First-principles data

Formula & Case & Theory & Remark & Infrared intensity (per cell, field normal to the surface) [km/mol] \\
\hline
Cl:Si(001)-2×1 & band of the Si-Cl stretch of Cl bonded to Si (one mode per cell) at the reacting site before the step SiCl2(g) + Cl* → SiCl3* (at a surface Si atom), lateral cell size 2.4 nm² & r2SCAN+rVV10 & not checked against measurements; this method's intensities are noisy on Si and Ge, and weak ones by twofold or more & 13 \\
a-SiO2 (4.1 OH/nm²) & band of the bend of OH bonded to Si (one mode per cell) at the reacting site after the step O-H* + O-Hf(NEtMe)3* → (O)2Hf(NEtMe)2* + HNEtMe (earlier: Hf(NEtMe)4 binds at O-H and loses NEtMe as HNEtMe), lateral cell size 1.5 nm² & DFT-PBEsol & not checked against measurements; one small patch, and a learned potential made the glass; the product may have lower forms & 3.0 \\